[r²SCAN] ZnH2S2O8 [P21/c]: electron Frohlich coupling = 2.88, electron polaron binding = 172 meV, electron polaron mass = 1.0 m_e, hole Frohlich coupling = 6.54, mean longitudinal polar phonon = 58 meV
[r²SCAN] ZnSr2O3 [Pnma]: electron Frohlich coupling = 1.72, electron polaron binding = 102 meV, electron polaron mass = 0.48 m_e, mean longitudinal polar phonon = 58 meV
[r²SCAN] BaSF [C2/m]: electron Frohlich coupling = 5.17, electron polaron binding = 179 meV, hole Frohlich coupling = 9.25, mean longitudinal polar phonon = 32 meV
[r²SCAN+rVV10 and r²SCAN] AlBiBa2S5 [Cmc21]: electron Frohlich coupling = 2.57, electron polaron binding = 73 meV, hole Frohlich coupling = 3.13, hole polaron binding = 91 meV, hole polaron mass = 2.7 m_e, mean longitudinal polar phonon = 28 meV